| formula | method | remark | forward activation barrier from the adsorbed reactant [eV] |
|---|---|---|---|
| the reaction SiF2I* → SiFI* + F* on Ru/Si-terminated CsCl-type RuSi(110) | optB88-vdW//rev-vdW-DF2 | the same calculation in rev-vdW-DF2 missed its lab check | 1.14 |
| the reaction cyclo[C(C)CCHCHCHCH]* → CCHCHCHCHCC* on Mo(110) | RPBE//rev-vdW-DF2 | - | 0.92 |
| CHCCHCHC(ads) → CCHCHC(ads) + CH(ads) on Rh(111) | optB88-vdW//rev-vdW-DF2 | the same calculation in rev-vdW-DF2 missed its lab check | 0.89 |
| CH₂CHC(O)CHCCHC* → CHCHC(O)CHCCHC* + H* on Ru(0001) | RPBE//rev-vdW-DF2 | - | 0.46 |
| Ir(C₂H₄)F₅(ads) → IrF₅(ads) + C₂H₄(ads) on Ir(111) | r2SCAN+rVV10//rev-vdW-DF2 | the same calculation in rev-vdW-DF2 missed its lab check; only an estimate, as no saddle converged | 2.02 |
| the reaction CH2OH* → CH2* + OH* on Mo/N-terminated β-Mo2N(001) | rev-vdW-DF2 | this method missed its lab check; the program warned about an electronic state | 0.47 |
| the reaction CH2CHC* → CHCHC* + H* on Si-terminated C54-TiSi2(111) | RPBE//rev-vdW-DF2 | - | 1.07 |
| the reaction Ru(C2H5)Cl(CO)3* → Ru(C2H4)Cl(CO)3* + H* on Al-terminated RuAl(100) | optB88-vdW//rev-vdW-DF2 | the same calculation in rev-vdW-DF2 missed its lab check | 1.64 |